DFT results

Ca₂PdSn₃ (Cm, No. 8) / r2SCAN / orbital-resolved DOS at E_F for Ca 3d (eV⁻¹ per Ca atom): 0.27 / orbital-resolved DOS at E_F for Pd 4d (eV⁻¹ per Pd atom): 0.15 / orbital-resolved DOS at E_F for Sn 5s (eV⁻¹ per Sn atom): 0.055 / orbital-resolved DOS at E_F for Sn 5p (eV⁻¹ per Sn atom): 0.36